Simulation summary

monoclinic HfO2, Hf-site Os (Os_Hf), charge -3, spin 1/2, about C1 symmetry, nucleus: O with 1 Os at 2.01 Å and 3 Hf at 2.07 to 2.22 Å, 2.01 Å from the atom with the most spin by HSE06 (remark: this charge is never the stable one; the sign means little, as η is near 1) => quadrupole coupling eQVzz/h of ¹⁷O 1.77 MHz, field-gradient asymmetry η 0.95